Simulation summary

Within a model fitted to full electron-phonon transport (PBEsol, on bands fitted to HSE06's, with spin-orbit coupling), GaAlSb2 (space group P-4m2) is found to have a peak power factor with electrons of 53 μW/(cm K²).